DFT results

| compound | system | method | remark | quadrupole coupling C_Q of ⁷¹Ga [MHz] |
|---|---|---|---|---|
| amorphous oxide of In and Ga in the atomic ratio 1:1 | Ga atom (bonded to 4 O at 1.80 to 1.91 Å) (the lower in coupling of 2 such), melt-quench model no. 1, without defects | HSE06 on r²SCAN geometries | such values missed their lab check; a learned potential made the glass | -20.0 |